{"compound": "HfNbC2", "space_group": "P4/mmm", "system": "+0.8% biaxial strain in the (100) plane", "method": "DFT-PBE", "lattice constant c [Å]": 4.589, "density [g/cm³]": 10.23, "mean distance to the nearest neighbour [Å]": 2.286, "shortest distance from C to its first shell of neighbours [Å]": 2.286, "longest distance from C to its first shell of neighbours [Å]": 2.295, "strain normal to the (100) plane [%]": -0.414}